Relaxed structures from a DFT study of P on C's site at the Si core of the basal 90° Shockley partial in SiC (P63mc)

They can include metastable forms and reference structures, such as a clean host or a free molecule. Learned potentials proposed many of the starting structures, and made any amorphous part.

The defect in the dipole's cell (C447PSi448, charge -1), relaxed in r2SCAN:
896
Lattice="19.5527 -20.1928 -1.5565 17.7566 20.1928 1.5522 0 0 12.3107" pbc="T T T"
Si 8.973 -2.384 -0.185
C 8.889 -5.501 -0.063
C 17.585 -17.96 -0.012
Si 19.376 -17.337 -0.006
C 19.461 -15.445 -0.009
Si 15.957 -14.779 -0.008
Si 21.247 -14.826 -0.011
C 15.983 -12.891 -0.01
C 21.289 -12.921 -0.012
Si 14.215 -12.267 -0.01
Si 19.518 -12.287 -0.011
Si 24.855 -12.315 -0.02
C 14.208 -10.393 -0.012
C 19.522 -10.394 -0.011
C 24.865 -10.404 -0.015
Si 12.432 -9.785 -0.013
Si 17.744 -9.763 -0.011
Si 23.081 -9.763 -0.013
Si 28.433 -9.77 -0.017
C 12.412 -7.911 -0.019
C 17.719 -7.87 -0.011
C 23.07 -7.855 -0.012
C 28.442 -7.843 -0.011
Si 8.883 -7.35 -0.035
Si 14.171 -7.279 -0.012
Si 19.488 -7.241 -0.01
Si 24.85 -7.217 -0.012
Si 30.236 -7.219 -0.02
C 14.129 -5.402 -0.009
C 19.433 -5.351 -0.009
C 24.814 -5.312 -0.01
C 30.264 -5.308 -0.025
Si 10.644 -4.885 -0.019
Si 5.408 -4.81 -0.021
Si 15.873 -4.746 -0.007
Si 21.198 -4.709 -0.011
Si 26.599 -4.675 -0.004
Si 32.082 -4.693 -0.011
C 10.652 -3.054 -0.009
C 5.49 -2.924 -0.018
C 15.772 -2.855 0
C 21.081 -2.813 -0.013
C 26.523 -2.759 0.034
C 32.158 -2.786 -0.013
Si 13.987 -2.252 0.003
Si 3.789 -2.235 0.011
Si 19.262 -2.197 -0.007
Si 24.62 -2.131 0.002
Si 30.369 -2.108 -0.023
C 13.782 -0.365 0.027
C 19.049 -0.311 -0.002
C 36.016 -0.303 -0.003
C 4.055 -0.345 0.072
Si 5.931 0.245 0.124
Si 11.989 0.23 0.071
Si 27.067 0.647 0.148
Si 9.404 0.205 1.202
C 8.071 -3.026 1.362
Si 25.079 0.528 1.381
C 8.967 2.095 1.413
C 20.236 -17.978 1.535
C 22.124 -15.465 1.53
C 16.817 -15.423 1.529
Si 23.921 -14.853 1.523
Si 18.592 -14.806 1.528
C 13.333 -12.87 1.53
C 18.632 -12.908 1.529
C 23.957 -12.941 1.522
Si 16.866 -12.276 1.529
Si 22.181 -12.299 1.526
C 11.551 -10.403 1.527
C 16.863 -10.392 1.528
C 22.191 -10.398 1.526
C 27.54 -10.417 1.522
Si 9.775 -9.802 1.524
Si 15.087 -9.772 1.528
Si 20.408 -9.763 1.528
Si 25.759 -9.765 1.524
C 9.765 -7.938 1.511
C 15.063 -7.888 1.526
C 20.389 -7.863 1.529
C 25.759 -7.844 1.528
Si 11.53 -7.321 1.526
Si 16.824 -7.254 1.529
Si 22.164 -7.232 1.528
Si 27.546 -7.206 1.532
C 6.256 -5.454 1.516
C 11.508 -5.46 1.529
C 16.771 -5.369 1.531
C 22.114 -5.336 1.529
C 27.547 -5.281 1.542
Si 8.029 -4.874 1.457
Si 13.241 -4.784 1.529
Si 18.525 -4.725 1.531
Si 23.888 -4.69 1.531
Si 29.395 -4.692 1.531
C 2.888 -2.87 1.542
C 13.166 -2.894 1.541
C 18.41 -2.832 1.533
C 23.769 -2.793 1.533
C 29.437 -2.801 1.529
Si 6.372 -2.356 1.526
Si 11.395 -2.309 1.526
Si 16.608 -2.215 1.541
Si 21.934 -2.177 1.53
Si 33.117 -2.172 1.53
C 21.688 -0.293 1.532
C 33.376 -0.283 1.509
Si 19.89 0.33 1.541
Si 35.17 0.341 1.527
Si 30.139 0.508 1.526
C 14.38 2.178 1.549
C 19.721 2.222 1.541
Si 5.181 2.795 1.544
Si 10.751 2.757 1.515
Si 16.152 2.822 1.545
Si 21.466 2.866 1.539
Si 31.891 2.93 1.539
C 5.251 4.696 1.536
C 10.689 4.658 1.53
C 16.067 4.713 1.542
C 21.396 4.752 1.544
C 31.942 4.808 1.546
Si 7.057 5.305 1.509
Si 12.469 5.314 1.539
Si 17.838 5.356 1.542
Si 28.432 5.465 1.549
C 7.08 7.226 1.526
C 12.445 7.224 1.54
C 17.799 7.251 1.543
C 23.119 7.287 1.547
C 28.43 7.33 1.545
Si 10.655 7.849 1.537
Si 16.013 7.87 1.543
Si 21.342 7.89 1.544
Si 26.655 7.922 1.549
C 10.659 9.766 1.541
C 16.008 9.764 1.544
C 21.329 9.768 1.542
C 26.645 9.782 1.539
Si 14.23 10.4 1.543
Si 19.558 10.398 1.543
Si 24.869 10.387 1.54
C 14.252 12.306 1.546
C 19.572 12.288 1.544
C 24.866 12.254 1.535
Si 16.04 12.93 1.546
Si 21.347 12.901 1.542
C 16.096 14.823 1.549
C 21.389 14.782 1.543
Si 17.891 15.451 1.55
Si 27.55 -2.36 1.571
C 11.154 -0.42 1.592
C 1.346 -0.315 1.552
C 16.388 -0.33 1.558
Si 3.152 0.305 1.569
Si 14.568 0.286 1.583
C 3.356 2.194 1.552
C 24.913 2.381 1.553
C 30.116 2.36 1.553
Si 26.664 2.999 1.608
C 26.669 4.853 1.578
Si 23.148 5.408 1.551
C 18.004 17.346 1.556
Si 16.256 17.997 1.554
C 6.745 -0.522 1.759
P 28.109 -0.269 1.751
C 8.277 -0.526 2.472
Si 8.807 -2.355 2.905
Si 8.883 -7.336 3.045
C 8.878 -5.477 3.02
Si 10.617 -4.829 3.049
Si 24.671 -2.13 3.043
C 24.423 -0.239 2.997
C 30.848 -0.236 3.048
Si 22.554 0.361 3.048
Si 7.941 2.719 2.972
C 7.956 4.64 3.026
C 17.583 -17.96 3.069
Si 19.37 -17.34 3.07
C 19.459 -15.445 3.069
Si 15.959 -14.778 3.068
Si 21.245 -14.822 3.068
C 15.985 -12.891 3.069
C 21.288 -12.92 3.066
Si 14.216 -12.272 3.071
Si 19.517 -12.287 3.068
Si 24.856 -12.317 3.059
C 14.21 -10.398 3.068
C 19.522 -10.394 3.068
C 24.866 -10.405 3.064
Si 12.435 -9.79 3.065
Si 17.744 -9.764 3.068
Si 23.082 -9.764 3.066
Si 28.433 -9.77 3.063
C 12.418 -7.922 3.06
C 17.719 -7.871 3.068
C 23.07 -7.855 3.067
C 28.443 -7.843 3.071
Si 14.174 -7.28 3.063
Si 19.488 -7.242 3.068
Si 24.851 -7.217 3.068
Si 30.236 -7.219 3.077
C 14.132 -5.403 3.064
C 19.432 -5.352 3.069
C 24.817 -5.314 3.07
C 30.265 -5.307 3.086
Si 5.408 -4.816 3.065
Si 15.873 -4.744 3.07
Si 21.196 -4.71 3.068
Si 26.602 -4.673 3.098
Si 32.086 -4.7 3.074
C 5.496 -2.939 3.073
C 10.574 -2.934 3.056
C 15.768 -2.851 3.077
C 21.076 -2.817 3.069
C 26.536 -2.757 3.107
C 32.172 -2.802 3.077
Si 3.784 -2.245 3.081
Si 13.978 -2.246 3.085
Si 19.261 -2.198 3.073
Si 30.397 -2.112 3.072
C 13.697 -0.365 3.139
C 3.974 -0.349 3.111
C 19.041 -0.314 3.071
C 36.007 -0.299 3.079
Si 5.764 0.242 3.146
Si 0.507 0.326 3.097
Si 17.243 0.312 3.085
Si 32.595 0.374 3.064
C 6.069 2.131 3.068
C 11.662 2.12 3.086
C 17.068 2.206 3.081
C 22.351 2.249 3.079
C 32.723 2.269 3.079
Si 2.488 2.831 3.092
Si 13.451 2.782 3.089
Si 18.822 2.845 3.078
Si 24.068 2.935 3.1
Si 34.499 2.882 3.083
Si 29.294 3.021 3.101
C 13.377 4.68 3.08
C 18.74 4.732 3.08
C 24.032 4.807 3.099
C 29.309 4.869 3.087
Si 9.759 5.276 3.064
Si 15.157 5.335 3.082
Si 20.5 5.376 3.082
Si 25.784 5.453 3.108
Si 31.084 5.45 3.086
C 9.76 7.204 3.075
C 15.123 7.238 3.081
C 20.463 7.265 3.082
C 25.771 7.319 3.092
Si 7.979 7.856 3.069
Si 13.334 7.858 3.081
Si 18.684 7.879 3.081
Si 23.995 7.908 3.086
Si 29.316 7.926 3.084
C 13.334 9.764 3.083
C 18.672 9.766 3.082
C 23.984 9.774 3.08
Si 11.554 10.413 3.081
Si 16.899 10.4 3.082
Si 22.212 10.393 3.081
C 11.57 12.334 3.084
C 16.919 12.297 3.084
C 22.217 12.273 3.08
Si 13.367 12.948 3.084
Si 18.699 12.92 3.084
Si 23.99 12.871 3.073
C 13.412 14.847 3.086
C 18.753 14.809 3.087
Si 20.538 15.43 3.085
Si 15.222 15.466 3.088
C 15.327 17.363 3.091
Si 18.91 17.983 3.096
Si 11.819 0.22 3.187
C 27.532 2.416 3.177
Si 27.874 0.663 3.693
Si 8.338 0.214 4.294
C 8.057 -3.005 4.496
Si 30.011 0.555 4.509
C 8.797 2.081 4.503
C 20.234 -17.976 4.609
Si 22.039 -17.358 4.614
C 22.123 -15.464 4.605
C 16.811 -15.43 4.609
Si 23.92 -14.852 4.597
Si 18.59 -14.807 4.61
C 13.328 -12.884 4.609
C 18.629 -12.909 4.607
C 23.957 -12.941 4.598
Si 16.863 -12.278 4.608
Si 22.181 -12.298 4.604
C 11.552 -10.404 4.604
C 16.862 -10.393 4.607
C 22.191 -10.397 4.605
C 27.54 -10.417 4.599
Si 9.776 -9.803 4.599
Si 15.087 -9.771 4.606
Si 20.41 -9.762 4.606
Si 25.76 -9.762 4.603
C 9.766 -7.94 4.584
C 15.062 -7.886 4.604
C 20.391 -7.86 4.607
C 25.761 -7.84 4.607
Si 11.529 -7.319 4.59
Si 16.824 -7.254 4.606
Si 22.168 -7.226 4.606
Si 27.549 -7.197 4.614
C 6.257 -5.46 4.597
C 11.507 -5.455 4.582
C 16.77 -5.369 4.608
C 22.12 -5.328 4.607
C 27.539 -5.272 4.63
Si 8.02 -4.865 4.556
Si 13.247 -4.795 4.603
Si 18.524 -4.725 4.609
Si 23.897 -4.675 4.607
Si 29.341 -4.623 4.611
C 2.891 -2.865 4.622
C 13.18 -2.916 4.612
C 18.408 -2.833 4.611
C 23.801 -2.769 4.598
C 29.337 -2.641 4.608
Si 11.414 -2.362 4.626
Si 6.375 -2.296 4.609
Si 16.609 -2.215 4.615
Si 21.944 -2.173 4.602
Si 33.126 -2.169 4.61
C 1.363 -0.317 4.644
C 16.401 -0.33 4.622
C 21.688 -0.293 4.577
C 33.377 -0.278 4.618
Si 14.593 0.288 4.639
Si 19.888 0.328 4.599
Si 35.172 0.344 4.625
Si 25.098 0.398 4.611
C 3.369 2.19 4.636
C 14.396 2.181 4.622
C 19.716 2.221 4.615
C 24.95 2.298 4.634
C 30.159 2.407 4.628
Si 10.682 2.683 4.598
Si 5.202 2.783 4.63
Si 16.159 2.825 4.62
Si 21.459 2.867 4.616
Si 31.912 2.952 4.625
C 10.656 4.618 4.61
C 5.258 4.686 4.616
C 16.072 4.715 4.619
C 21.392 4.753 4.62
C 31.949 4.821 4.622
Si 7.064 5.29 4.588
Si 12.452 5.294 4.616
Si 17.84 5.358 4.619
Si 23.14 5.42 4.626
Si 28.432 5.461 4.636
C 7.083 7.218 4.605
C 12.437 7.213 4.618
C 17.8 7.253 4.62
C 23.115 7.295 4.624
C 28.43 7.327 4.625
Si 10.654 7.85 4.614
Si 16.014 7.87 4.62
Si 21.34 7.893 4.621
Si 26.654 7.921 4.628
C 10.659 9.767 4.618
C 16.008 9.765 4.621
C 21.327 9.77 4.62
C 26.645 9.781 4.616
Si 14.23 10.403 4.621
Si 19.557 10.398 4.621
Si 24.869 10.389 4.617
C 14.252 12.309 4.623
C 19.571 12.288 4.622
C 24.867 12.259 4.612
Si 16.04 12.931 4.623
Si 21.346 12.9 4.62
C 16.096 14.824 4.626
C 21.388 14.78 4.621
Si 17.891 15.453 4.627
C 18.004 17.35 4.633
Si 16.253 17.999 4.631
Si 27.384 -2.073 4.67
C 6.593 -0.401 4.688
Si 3.18 0.3 4.668
Si 26.655 3.008 4.692
C 26.661 4.859 4.657
C 11.023 -0.533 4.836
C 26.853 -0.241 4.878
C 9.482 -0.554 5.513
Si 8.973 -2.384 5.97
C 17.584 -17.962 6.145
C 19.459 -15.447 6.147
Si 15.946 -14.791 6.147
Si 21.246 -14.826 6.145
C 15.976 -12.899 6.145
C 21.288 -12.922 6.144
Si 14.212 -12.271 6.146
Si 19.517 -12.288 6.145
Si 24.855 -12.314 6.136
C 14.207 -10.396 6.144
C 19.522 -10.394 6.145
C 24.866 -10.403 6.141
Si 12.432 -9.785 6.142
Si 17.744 -9.764 6.145
Si 23.084 -9.759 6.143
Si 28.434 -9.77 6.14
C 12.412 -7.911 6.137
C 17.72 -7.87 6.145
C 23.075 -7.848 6.144
C 28.445 -7.845 6.147
Si 8.883 -7.35 6.12
Si 14.171 -7.279 6.143
Si 19.488 -7.24 6.146
Si 24.857 -7.205 6.145
Si 30.236 -7.213 6.139
C 8.889 -5.501 6.092
C 14.129 -5.402 6.146
C 19.433 -5.35 6.147
C 24.827 -5.293 6.149
C 30.262 -5.297 6.136
Si 10.644 -4.885 6.136
Si 5.408 -4.809 6.134
Si 15.873 -4.746 6.148
Si 21.197 -4.707 6.145
Si 32.082 -4.691 6.145
C 10.652 -3.054 6.146
C 5.49 -2.924 6.137
C 21.079 -2.812 6.141
C 32.164 -2.786 6.141
Si 19.261 -2.196 6.148
Si 30.377 -2.109 6.131
C 19.047 -0.311 6.149
C 24.219 -0.258 6.108
C 30.663 -0.217 6.096
Si 22.478 0.352 6.129
Si 32.516 0.378 6.138
C 11.688 2.121 6.141
Si 7.951 2.721 6.09
C 7.959 4.643 6.126
Si 9.759 5.28 6.145
Si 7.979 7.857 6.146
Si 19.374 -17.339 6.15
Si 26.618 -4.629 6.183
C 15.771 -2.855 6.155
C 26.563 -2.699 6.238
Si 13.987 -2.252 6.158
Si 3.789 -2.235 6.166
Si 24.64 -2.116 6.166
C 13.782 -0.365 6.182
C 4.056 -0.345 6.227
C 36.018 -0.303 6.156
Si 11.989 0.23 6.226
Si 0.502 0.327 6.169
Si 17.236 0.312 6.164
C 6.101 2.14 6.184
C 17.064 2.205 6.161
C 22.337 2.249 6.151
C 32.708 2.26 6.16
C 27.51 2.356 6.229
Si 13.464 2.794 6.152
Si 18.821 2.842 6.157
Si 24.056 2.941 6.156
Si 34.488 2.87 6.159
Si 29.274 2.958 6.183
C 13.383 4.687 6.155
C 18.739 4.73 6.158
C 24.026 4.811 6.16
C 29.294 4.829 6.171
Si 15.16 5.338 6.156
Si 20.5 5.375 6.159
Si 31.069 5.428 6.162
Si 25.78 5.458 6.186
C 9.761 7.207 6.152
C 15.125 7.239 6.158
C 20.463 7.264 6.16
C 25.768 7.323 6.17
Si 13.335 7.857 6.156
Si 18.683 7.879 6.16
Si 23.993 7.91 6.164
Si 29.316 7.926 6.162
C 13.335 9.762 6.158
C 18.672 9.766 6.16
C 23.983 9.776 6.157
Si 11.556 10.408 6.159
Si 16.899 10.4 6.16
Si 22.211 10.394 6.158
C 11.576 12.324 6.164
C 16.919 12.298 6.162
C 22.216 12.273 6.158
Si 13.369 12.946 6.164
Si 18.699 12.92 6.161
Si 23.991 12.869 6.153
C 13.417 14.846 6.167
C 18.753 14.809 6.164
Si 20.539 15.432 6.163
Si 15.225 15.467 6.167
C 15.333 17.364 6.17
Si 18.913 17.983 6.176
Si 5.931 0.245 6.279
Si 27.143 0.539 6.576
Si 9.404 0.205 7.357
C 8.071 -3.026 7.518
Si 8.029 -4.874 7.612
Si 25.054 0.533 7.573
C 8.968 2.095 7.568
C 20.237 -17.979 7.689
C 22.123 -15.466 7.685
C 16.811 -15.428 7.684
Si 23.921 -14.853 7.678
Si 18.588 -14.809 7.683
C 13.33 -12.876 7.685
C 18.629 -12.91 7.684
C 23.957 -12.941 7.677
Si 16.862 -12.28 7.683
Si 22.182 -12.297 7.681
C 11.551 -10.403 7.682
C 16.862 -10.394 7.683
C 22.192 -10.395 7.681
C 27.54 -10.417 7.677
Si 9.775 -9.802 7.679
Si 15.087 -9.773 7.683
Si 20.409 -9.762 7.683
Si 25.761 -9.761 7.679
C 9.765 -7.938 7.667
C 15.063 -7.889 7.681
C 20.39 -7.861 7.684
C 25.762 -7.838 7.683
Si 11.53 -7.321 7.681
Si 16.824 -7.254 7.684
Si 22.166 -7.228 7.683
Si 27.55 -7.197 7.687
C 6.256 -5.454 7.671
C 11.508 -5.461 7.684
C 16.77 -5.368 7.686
C 22.115 -5.333 7.684
C 27.557 -5.278 7.698
Si 13.241 -4.784 7.684
Si 18.524 -4.725 7.685
Si 23.889 -4.68 7.685
Si 29.384 -4.66 7.687
C 2.889 -2.87 7.697
C 13.166 -2.894 7.696
C 18.408 -2.831 7.688
C 23.768 -2.786 7.684
C 29.451 -2.762 7.69
Si 6.372 -2.356 7.682
Si 11.395 -2.309 7.681
Si 16.608 -2.215 7.695
Si 21.931 -2.175 7.684
Si 33.119 -2.172 7.686
C 11.154 -0.42 7.747
C 1.348 -0.315 7.708
C 16.387 -0.329 7.712
C 21.673 -0.292 7.68
C 33.369 -0.282 7.666
Si 3.154 0.305 7.725
Si 14.567 0.286 7.737
Si 19.881 0.33 7.692
Si 35.167 0.34 7.684
Si 29.938 0.403 7.687
C 3.357 2.194 7.707
C 14.38 2.178 7.705
C 19.717 2.223 7.695
C 30.087 2.295 7.714
C 24.899 2.392 7.707
Si 5.181 2.795 7.699
Si 10.752 2.757 7.67
Si 16.151 2.822 7.7
Si 21.461 2.868 7.694
Si 31.862 2.898 7.698
C 5.251 4.696 7.691
C 10.689 4.658 7.686
C 16.067 4.713 7.697
C 21.393 4.753 7.699
C 31.926 4.785 7.701
C 26.663 4.856 7.728
Si 7.057 5.305 7.664
Si 12.47 5.314 7.694
Si 17.838 5.356 7.697
Si 23.144 5.41 7.706
Si 28.427 5.463 7.704
C 7.08 7.226 7.682
C 12.446 7.224 7.696
C 17.799 7.251 7.698
C 23.117 7.289 7.703
C 28.428 7.329 7.7
Si 10.656 7.849 7.693
Si 16.014 7.87 7.698
Si 21.341 7.891 7.699
Si 26.654 7.925 7.704
C 10.66 9.766 7.697
C 16.008 9.764 7.699
C 21.328 9.768 7.698
C 26.645 9.785 7.694
Si 14.23 10.401 7.699
Si 19.558 10.398 7.699
Si 24.868 10.388 7.695
C 14.252 12.307 7.701
C 19.572 12.289 7.7
C 24.866 12.255 7.69
Si 16.04 12.93 7.702
Si 21.347 12.902 7.697
C 16.096 14.823 7.704
C 21.389 14.782 7.699
Si 17.891 15.451 7.705
C 18.005 17.346 7.711
Si 16.256 17.997 7.709
Si 27.655 -2.095 7.755
Si 26.655 3.001 7.757
C 6.746 -0.522 7.915
C 28.168 -0.242 7.888
C 8.277 -0.526 8.628
Si 8.807 -2.355 9.061
C 24.359 -0.243 9.147
Si 7.941 2.719 9.128
C 17.582 -17.961 9.221
Si 19.37 -17.34 9.224
C 19.458 -15.446 9.223
Si 15.955 -14.781 9.223
Si 21.245 -14.822 9.222
C 15.983 -12.893 9.224
C 21.288 -12.92 9.22
Si 14.215 -12.272 9.225
Si 19.516 -12.287 9.222
Si 24.856 -12.316 9.213
C 14.209 -10.398 9.222
C 19.522 -10.394 9.222
C 24.867 -10.404 9.218
Si 12.435 -9.791 9.22
Si 17.743 -9.764 9.222
Si 23.084 -9.76 9.22
Si 28.434 -9.77 9.217
C 12.418 -7.922 9.215
C 17.719 -7.871 9.222
C 23.075 -7.849 9.222
C 28.445 -7.845 9.223
Si 8.883 -7.337 9.201
Si 14.174 -7.28 9.218
Si 19.487 -7.241 9.222
Si 24.857 -7.207 9.221
Si 30.236 -7.213 9.229
C 8.878 -5.477 9.175
C 14.132 -5.403 9.219
C 19.431 -5.351 9.224
C 24.828 -5.297 9.22
C 30.263 -5.297 9.237
Si 5.408 -4.816 9.22
Si 10.617 -4.829 9.205
Si 15.873 -4.744 9.225
Si 21.195 -4.709 9.222
Si 32.087 -4.699 9.229
Si 26.618 -4.632 9.222
C 5.496 -2.939 9.228
C 10.574 -2.935 9.211
C 15.768 -2.851 9.232
C 21.073 -2.816 9.222
C 32.18 -2.804 9.235
C 26.564 -2.7 9.222
Si 3.784 -2.245 9.237
Si 13.978 -2.246 9.24
Si 19.259 -2.197 9.227
Si 24.67 -2.123 9.192
Si 30.41 -2.11 9.228
C 19.037 -0.313 9.227
C 36.008 -0.301 9.232
C 30.819 -0.247 9.181
Si 17.241 0.312 9.24
Si 22.526 0.359 9.2
Si 32.565 0.366 9.211
C 6.07 2.131 9.223
C 11.662 2.12 9.241
C 17.066 2.206 9.237
C 22.343 2.249 9.234
C 32.713 2.26 9.233
Si 2.488 2.83 9.247
Si 13.452 2.782 9.244
Si 18.821 2.845 9.233
Si 34.49 2.876 9.236
Si 29.278 3 9.246
C 7.956 4.64 9.181
C 13.377 4.68 9.235
C 18.74 4.732 9.236
C 29.302 4.856 9.239
Si 9.759 5.276 9.22
Si 15.157 5.335 9.237
Si 20.5 5.376 9.238
Si 31.076 5.441 9.24
C 9.76 7.204 9.23
C 15.123 7.238 9.237
C 20.463 7.265 9.238
C 25.769 7.323 9.245
Si 7.978 7.857 9.224
Si 13.334 7.858 9.237
Si 18.683 7.88 9.237
Si 23.993 7.91 9.241
Si 29.315 7.925 9.238
C 13.334 9.764 9.238
C 18.672 9.766 9.237
C 23.983 9.776 9.235
Si 11.555 10.414 9.236
Si 16.899 10.4 9.238
Si 22.211 10.394 9.236
C 11.571 12.336 9.24
C 16.919 12.298 9.24
C 22.216 12.273 9.235
Si 13.368 12.949 9.239
Si 18.699 12.92 9.239
Si 23.99 12.872 9.229
C 13.413 14.848 9.241
C 18.753 14.809 9.242
Si 20.538 15.43 9.24
Si 15.222 15.467 9.243
C 15.329 17.364 9.246
C 13.697 -0.364 9.295
C 3.974 -0.349 9.267
Si 5.765 0.242 9.301
Si 11.819 0.22 9.342
Si 0.508 0.325 9.252
C 27.521 2.383 9.297
Si 24.058 2.938 9.253
C 24.027 4.81 9.254
Si 25.779 5.459 9.257
Si 18.911 17.983 9.251
Si 27.879 0.566 9.574
Si 8.338 0.214 10.449
Si 29.961 0.54 10.638
C 9.766 -7.941 10.739
Si 11.529 -7.319 10.745
C 11.507 -5.455 10.737
Si 8.02 -4.865 10.711
C 8.057 -3.005 10.651
C 23.796 -2.776 10.745
C 21.676 -0.294 10.735
Si 25.063 0.39 10.729
C 8.797 2.081 10.658
Si 7.064 5.29 10.743
C 20.234 -17.976 10.764
Si 22.039 -17.357 10.768
C 22.123 -15.463 10.759
C 16.814 -15.427 10.763
Si 23.92 -14.852 10.752
Si 18.591 -14.806 10.764
C 13.331 -12.878 10.764
C 18.631 -12.908 10.762
C 23.957 -12.941 10.752
Si 16.865 -12.275 10.762
Si 22.181 -12.298 10.758
C 11.552 -10.404 10.759
C 16.862 -10.391 10.761
C 22.191 -10.397 10.758
C 27.54 -10.417 10.753
Si 9.775 -9.804 10.754
Si 15.087 -9.77 10.76
Si 20.409 -9.762 10.76
Si 25.76 -9.762 10.756
C 15.062 -7.886 10.759
C 20.39 -7.861 10.761
C 25.76 -7.84 10.76
Si 16.824 -7.254 10.761
Si 22.167 -7.227 10.761
Si 27.548 -7.198 10.76
C 6.257 -5.46 10.753
C 16.77 -5.368 10.763
C 22.119 -5.33 10.76
C 27.538 -5.272 10.766
Si 13.247 -4.795 10.758
Si 18.524 -4.725 10.764
Si 23.895 -4.679 10.755
Si 29.34 -4.622 10.763
C 2.891 -2.865 10.777
C 13.181 -2.916 10.768
C 18.408 -2.832 10.767
C 29.333 -2.638 10.763
Si 11.414 -2.363 10.781
Si 6.375 -2.296 10.764
Si 16.609 -2.215 10.771
Si 21.94 -2.174 10.754
Si 33.126 -2.171 10.766
Si 27.375 -2.081 10.809
C 6.593 -0.402 10.844
C 1.363 -0.317 10.799
C 16.401 -0.329 10.779
C 33.374 -0.281 10.76
Si 3.179 0.3 10.823
Si 14.593 0.288 10.795
Si 19.881 0.328 10.757
Si 35.17 0.343 10.774
C 3.369 2.189 10.791
C 14.396 2.181 10.778
C 19.714 2.222 10.772
C 24.947 2.293 10.782
C 30.145 2.393 10.774
Si 10.682 2.683 10.754
Si 5.202 2.782 10.785
Si 16.159 2.825 10.776
Si 21.458 2.867 10.773
Si 31.899 2.943 10.776
Si 26.656 3.012 10.802
C 10.656 4.618 10.765
C 5.258 4.686 10.771
C 16.072 4.715 10.775
C 21.392 4.753 10.777
C 31.944 4.815 10.776
C 26.659 4.861 10.795
Si 12.452 5.294 10.771
Si 17.84 5.358 10.775
Si 23.14 5.419 10.783
Si 28.432 5.461 10.785
C 7.082 7.218 10.76
C 12.438 7.213 10.773
C 17.8 7.253 10.776
C 23.115 7.294 10.78
C 28.43 7.327 10.779
Si 10.654 7.849 10.769
Si 16.015 7.87 10.775
Si 21.34 7.893 10.777
Si 26.654 7.92 10.782
C 10.659 9.766 10.773
C 16.008 9.765 10.776
C 21.327 9.77 10.775
C 26.644 9.781 10.772
Si 14.23 10.403 10.776
Si 19.557 10.398 10.776
Si 24.869 10.389 10.773
C 14.252 12.309 10.778
C 19.571 12.288 10.777
C 24.867 12.259 10.767
Si 16.041 12.931 10.779
Si 21.346 12.9 10.776
C 16.096 14.824 10.781
C 21.388 14.78 10.777
Si 17.891 15.453 10.782
C 18.004 17.35 10.789
Si 16.253 17.998 10.787
C 26.836 -0.249 10.859
C 11.024 -0.533 10.991
C 9.482 -0.554 11.668
C 24.216 -0.277 12.25
C 30.684 -0.21 12.232
Si 7.951 2.721 12.245
Si 0.501 0.327 12.323
Si 17.237 0.312 12.322
Si 22.477 0.347 12.283
Si 32.534 0.382 12.28
C 6.101 2.14 12.339
C 11.688 2.121 12.297
C 17.065 2.205 12.317
C 22.341 2.245 12.307
C 32.713 2.266 12.31
Si 13.464 2.794 12.308
Si 18.822 2.842 12.314
Si 24.062 2.936 12.31
Si 34.492 2.873 12.311
Si 29.286 2.979 12.319
C 7.959 4.643 12.281
C 13.383 4.687 12.31
C 18.74 4.73 12.314
C 24.03 4.806 12.315
C 29.3 4.843 12.322
Si 9.759 5.28 12.3
Si 15.16 5.338 12.311
Si 20.5 5.374 12.316
Si 31.074 5.436 12.316
Si 25.786 5.45 12.338
C 9.761 7.206 12.307
C 15.125 7.239 12.313
C 20.463 7.264 12.316
C 25.771 7.317 12.325
Si 7.979 7.857 12.301
Si 13.335 7.857 12.311
Si 18.684 7.879 12.315
Si 23.995 7.907 12.319
Si 29.317 7.926 12.316
C 13.335 9.762 12.313
C 18.672 9.766 12.315
C 23.984 9.774 12.313
Si 11.556 10.408 12.312
Si 16.899 10.4 12.316
Si 22.212 10.393 12.314
C 11.576 12.324 12.315
C 16.919 12.297 12.317
C 22.217 12.272 12.313
Si 13.369 12.946 12.319
Si 18.7 12.92 12.317
Si 23.991 12.869 12.308
C 13.418 14.845 12.322
C 18.753 14.809 12.32
Si 20.539 15.432 12.319
Si 15.225 15.467 12.322
C 15.334 17.364 12.327
Si 18.913 17.983 12.332
C 27.514 2.423 12.352
